Calculated properties

Calculations on HfZrN2 (space group R-3m) with DFT (PBEsol) yield a computed E_g of 0.00 eV. Calculations on KAlTe₂ (space group No. 122) with DFT (LDA) yield a mean atomic volume of 33.1 Å3/atom.